{"formula": "Ag3Al4", "sg": "C2/m", "xc": "r2SCAN", "NN Ag–Al separation [Å]": 2.75}